Calculated properties

Q: What does rev-vdW-DF2 give for Cp adsorbed on Ru/Si-terminated CsCl-type RuSi(110)?
A: The d(C_ads–Ru_surf), shortest is 2.34 Å, the d(C_ads–Si_surf), shortest is 1.96 Å and the max. C-C bond length (adsorbate) is 1.50 Å.

Task: estimate the rev-vdW-DF2 result for adsorbed CH$_3$C(CH)C(CH$_2$)CH$_2$ on Ru(10-15).
Answer: d(C_ads–Ru_surf), shortest 2.06 Å, intramolecular C–H bond length of the adsorbed species 1.15 Å and max. C-C bond length (adsorbate) 1.52 Å

Task: estimate the rev-vdW-DF2 result for Ru(EtCp)2 adsorbed on bare RuAl(110) (molecular adsorption, coverage 1.00 nm⁻²) (remark: partly dissociated, with a bond stretched by over 18%; at best metastable, as a reacted form is lower in r2SCAN+rVV10).
Answer: length of the shortest adsorbate-to-surface C-Ru bond 2.15 Å